With PBEsol, we obtain for the (111) surface of Pd a surface energy of 1.70 J/m2. In the lab, Pd (fcc, Fm-3m) shows a mean surface energy of 2.1 J/m².
Calculations on the (101) surface of Li2CoGa8 (P4/mmm) (nonmagnetic calculation) with r2SCAN yield a surface energy of 0.78 J/m2.
Calculations on the (010) surface of Zr3O3N2 (Cmcm) with r²SCAN+rVV10 yield a surface energy of 1.35 J/m2.
With r2SCAN, we obtain for the (310) surface of Mg2In7 (C2/m) a surface energy of 0.40 J/m2.
With r2SCAN, we obtain for the (211) surface of Sc4Zn3Ga (Im-3m) a surface energy of 1.56 J/m2.
Calculations on the (001) surface of SrCaCu(PO4)2 (P-1) with r²SCAN+U yield a surface energy of 0.70 J/m2.
With PBEsol, we obtain for the (0001) surface of Pm3Er (P63/mmc) a surface energy of 1.00 J/m2.
Calculations on the (010) surface of Mg3CdO4 (Pmn21) with r²SCAN+rVV10 yield a surface energy of 1.37 J/m2.
With r2SCAN, we obtain for the (10-1) surface of Pr6N5 (C2/m) a surface energy of 0.84 J/m2.
Calculations on the (10-12) surface of KScMo2O8 (P-3m1) with r²SCAN+rVV10 yield a surface energy of 0.44 J/m2.
Calculations on the (011) surface of Cs2Te3 (Cmc2_1) with r²SCAN+rVV10 yield a surface energy of 0.26 J/m2.
Calculations on the (110) surface of La2H3O (Pn-3m) with r²SCAN+rVV10 yield a surface energy of 0.94 J/m2.
With r²SCAN+rVV10, we obtain for the (110) surface of eulytine (Bi4Si3O12) a surface energy of 1.02 J/m2.
Calculations on the (110) surface of PbLa2Te4 (I-42d) with r²SCAN+rVV10 yield a surface energy of 0.59 J/m2.
Calculations on the (001) surface of CaAg2GeSe4 (I222) with r²SCAN+rVV10 yield a surface energy of 0.30 J/m2.
Calculations on the (010) surface of SrAg2In3 (C2/m) with r2SCAN yield a surface energy of 0.72 J/m2.